Computed values

According to r2SCAN+rVV10 and HSE06, monoclinic VO3 in No. 12 has a wavenumber ν̃ of the most intense IR line of 486 cm⁻¹, an intensity of the strongest infrared line of 1776 km/mol, a total infrared intensity of 4815 km/mol and a highest polar LO phonon frequency of 1137 cm⁻¹.

At the r2SCAN+U and HSE06 level, rhombohedral Ni2GaSbO6 in No. 146 shows a wavenumber ν̃ of the most intense IR line of 427 cm⁻¹, an intensity of the strongest infrared line of 1284 km/mol, a total infrared intensity of 6274 km/mol and a highest polar LO phonon frequency of 718 cm⁻¹.

According to r2SCAN+U and HSE06, monoclinic Ca2MgFeSi4O12 in No. 5 has a wavenumber ν̃ of the most intense IR line of 861 cm⁻¹, an intensity of the strongest infrared line of 2146 km/mol, a total infrared intensity of 14099 km/mol and a highest polar LO phonon frequency of 1136 cm⁻¹.

At the r2SCAN meta-GGA level, CaPtP2O7 in Imma shows a wavenumber ν̃ of the most intense IR line of 980 cm⁻¹, an intensity of the strongest infrared line of 1569 km/mol, a total infrared intensity of 7149 km/mol and a highest polar LO phonon frequency of 1287 cm⁻¹.